First-principles data

1. Hf3Zr6O [Cmc2_1]: r2SCAN (remark: metallic, and in good metals electrons carry most of the heat) bulk-to-shear modulus ratio 1.90, longitudinal sound velocity vL 4.72 km/s, transverse speed of sound 2.62 km/s, mean sound velocity vm 2.92 km/s, Debye temperature 315 K, glass limit of κ_lat 0.73 W/m-K